Computed values

## dissociation of cyclo[C(CHC)CCCHCH]* into cyclo[CCCCHCH]* and CHC* on Ru(10-15)
rev-vdW-DF2 results
C–C distance at the transition state (breaking bond): 2.04 angstrom
abs(ν_imag) at the TS, rigid slab: 483 1/cm
q_ads(TS), net Bader charge: -1.61 e
ZPE difference between transition state and initial state: -0.09 eV

## CH3CC* → CH3C* + C* on Rh(111)
rev-vdW-DF2 results
C–C distance at the transition state (breaking bond): 2.32 angstrom
abs(ν_imag) at the TS, rigid slab: 147 1/cm
q_ads(TS), net Bader charge: -0.44 e
ZPE difference between transition state and initial state: -0.04 eV